Simulation summary

According to r2SCAN, FeSbS in P21/c has a vibrational Helmholtz free energy at 50 K of 46 meV atom⁻¹, a vibrational Helmholtz free energy at 100 K of 44 meV atom⁻¹, a vibrational Helmholtz free energy at 200 K of 33 meV atom⁻¹, a vibrational Helmholtz free energy at 298 K of 12 meV atom⁻¹, a vibrational Helmholtz free energy at 600 K of -92 meV atom⁻¹ and a vibrational Helmholtz free energy at 1000 K of -289 meV atom⁻¹. According to r2SCAN, Dy₂S₃ in Pnma, No. 62 (T/K = 300) has a frequency at which the normalised accumulated lattice thermal conductivity reaches 50% of 50 1/cm and a frequency at which the normalised accumulated lattice thermal conductivity reaches 90% of 116 1/cm. At the HSE06 + SOC level, CaSc₂Te₄ in P2/m, No. 10 shows a S (undoped, highest-σ direction, 300 K) of 74 uV/K, a S (undoped, highest-σ direction, 600 K) of 0 uV/K, a S (undoped, highest-σ direction, 900 K) of -21 uV/K, an intrinsic thermopower along the second most conductive direction at 300 K of 382 uV/K, an intrinsic thermopower along the second most conductive direction at 600 K of 189 uV/K and an intrinsic thermopower along the second most conductive direction at 900 K of 117 uV/K. According to HSE06 + SOC, free holes in Sr₃Ga₂N₄ in Pnna, No. 52 has a maximum S²σ/τ at 300 K of 15 ×10¹⁰ W/(m K² s), a maximum S²σ/τ at 600 K of 18 ×10¹⁰ W/(m K² s) and a maximum S²σ/τ at 900 K of 19 ×10¹⁰ W/(m K² s). At the r2SCAN and r2SCAN+rVV10 level, ordered Mg₀.₅Zn₀.₅Te in I4̄2d, No. 122 shows a highest polar LO phonon frequency of 282 1/cm. At the r2SCAN level, La₂YInO₆ in P2₁/c, No. 14 (T/K = 300) shows a cubic anharmonic force as a percentage of the harmonic force at classical thermal displacements of 16, a percent of heat-carrying phonon scattering due to four-phonon processes of 14 and a coherence contribution to lattice thermal conductivity in percent of 18. According to r2SCAN, SrCaB₅O₉Cl·H₂O in P1, No. 1 (remark: without LO-TO splitting) has a highest-frequency Γ mode without LO–TO splitting of 3492 1/cm. At the r2SCAN level, perovskite-type CdGeO₃ (T/K = 300) shows a lattice thermal conductivity along the a axis within a single 100 nm grain of 4.5 W/m-K, a single-grain lattice thermal conductivity κl (b axis, 100 nm grain) of 4.7 W/m-K and a κL along c in a single 100 nm grain of 4.5 W/m-K. At the r2SCAN+rVV10 and r2SCAN level, CsHoSiS4 in P212121 (remark: signs depend on the cell's orientation) shows a piezo coefficient d14 of 0.3 pC/N, a piezo coefficient d25 of 3.0 pC/N and a piezo coefficient d36 of -2.1 pC/N. At the r2SCAN+U level, CoCrF6 in P-1 shows an rms vibrational amplitude of cobalt along a single axis at T = 0 K of 0.038 Å, an rms vibrational amplitude of chromium along a single axis at T = 0 K of 0.038 Å and an rms vibrational amplitude of fluorine along a single axis at T = 0 K of 0.061 Å. At the r2SCAN level, TiSnO4 in I41md shows a most intense Raman peak of 589 1/cm, an area percentage of the strongest Raman peak of 25, a scattering efficiency of the strongest Raman line of 310 ×10⁻⁹ per cm per sr, a Raman efficiency (total) of 1200 ×10⁻⁹ per cm per sr and a mean ε∞ of 5.36. According to r2SCAN + SOC, electrons in MgHgSi2P4 in I-4 has a largest ratio of power factor to scattering time at 300 K with a thermopower of at least 100 μV/K in magnitude of 6.3 ×10¹⁰ W/(m K² s). At the r2SCAN level, Bi₇O₅F₁₁ in C2, No. 5 shows a √⟨u_a²⟩ of F at 298 K of 0.132 Å, a root-mean-square displacement of fluorine atoms along b at 298 K of 0.131 Å and an rms vibrational amplitude of fluorine in the c direction at 298 K of 0.138 Å. According to r2SCAN+rVV10 and r2SCAN, SbBO₃ in Cc, No. 9 has a dimensionless Fröhlich coupling strength for electrons of 2.68, a polaron binding energy E_pol (electron) of 190 meV, an electron polaron effective mass of 2.4 mₑ, a Fröhlich coupling constant α for holes of 2.56, a hole polaron binding energy of 178 meV and a polaron-renormalized hole effective mass of 2.1 mₑ. According to r2SCAN+rVV10, TlRe₃Se₄Cl₂ in P1̄, No. 2 (T/K = 300) has a median heat-carrier speed in the least thermally conductive direction of 0.69 km/s and a τ_median of heat carriers along the axis of smallest κ of 17 ps. At the r2SCAN+U level, TaMoO4 in I41md shows an rms vibrational amplitude of tantalum along a single axis at T = 0 K of 0.028 Å, an rms vibrational amplitude of molybdenum along a single axis at T = 0 K of 0.031 Å and an rms vibrational amplitude of oxygen along a single axis at T = 0 K of 0.056 Å.